crystal; space group; theory; result
hexagonal Am₄FeOS₆; P6₃mc, No. 186; DFT (r2SCAN); "magnetisation 0.95 T; spin polarisation at Fermi level 100 %"
half-Heusler PdSbYb; -; DFT (r2SCAN); "magnetisation 0.077 T; spin polarisation at Fermi level -82 %"
Ba3AgGa; C2/m; DFT (r2SCAN); "magnetisation 0.015 T; spin polarisation at Fermi level 5 %"
orthorhombic EuF₄H₂; Fddd, No. 70; DFT (r2SCAN); magnetisation 0.94 T
monoclinic Pa₂Rb₂Te₆U; C2/m, No. 12; r2SCAN+rVV10; "magnetisation 0.16 T; spin polarisation at Fermi level 100 %"
monoclinic Cr₂MnS₆Tl₃; C2/m, No. 12; DFT (r2SCAN); "magnetisation 0.47 T; spin polarisation at Fermi level 96 %"
Sr2EuSbO6; P21/c; DFT (r2SCAN); magnetisation 0.48 T
Ti2MnCu; P4/mmm; DFT (r2SCAN); "magnetisation 0.025 T; spin polarisation at Fermi level -46 %"